Simulation summary

According to DFT (r2SCAN), substitutional Ga on the Si site at the C-core 30° Shockley partial in SiC (space group F-43m, No. 216) (Burgers vector 1/6⟨112⟩, line along ⟨110⟩, glide plane (111), core structure: glide set, with its core atoms paired along the line, one defect per 12.3 Å of line) has a nearest-neighbour distance of Ga in the bulk, charge state -1 of 2.00 Å and a Löwdin atomic charge on Ga in the bulk (q = -1) of 0.53 e.
According to DFT (r2SCAN), interstitial Ga in amorphous HfO2 (charge 0, mean over cells' lowest sites) (remark: this method missed its lab check; a learned potential made the glass; charge or spin leaves the guest in some cells) has a d_NN of Ga of 1.99 Å.